DFT results

F6HfRbTl (P312) was studied in HSE06+BSE, where its EB of the lowest-lying direct exciton equals 1.764 eV, its energy of the first bright exciton equals 4.542 eV and its n at 589 nm including e–h interaction equals 1.665.

Within LAK, PtSiS (Pca21) (remark: doubtful: it includes the strain energy of another functional's geometry) is found to have a formation energy per atom of -0.8 eV per atom.

Bi4Lu4Pd3Pt (P-43m) was studied in HSE06, where its calculated bandgap equals 0.0 eV.

Within r²SCAN, CoMnZn4 (P4/mmm) (-1% uniaxial strain along [100]) (remark: doubtful) is found to have a cell volume per atom of 13 Å³ per atom.

K2RuBr6 (Fm-3m) was studied in r²SCAN, where its cell parameter a equals 10.32 Å, its ρ equals 3.974 g/cm3 and its ⟨dNN⟩ equals 2.747 Å.

Within r²SCAN, Cu2CdTiS2Se2 (Fmm2) is found to have a cell volume per atom of 22 Å³ per atom.

AlInLa2O6 (P2_1/c) was studied in MACE-MPA-0+D3(BJ) (machine-learned potential) (remark: without LO-TO splitting), where its top zone-centre optical mode equals 657 1/cm.

LuPt (Cmcm) was studied in r²SCAN, where its lowest optical-branch frequency at the BZ center (negative for an imaginary mode) equals 77.80 1/cm, its λ equals 0.353 and its mean free path le of conduction electrons at 300 K equals 8.310 nm.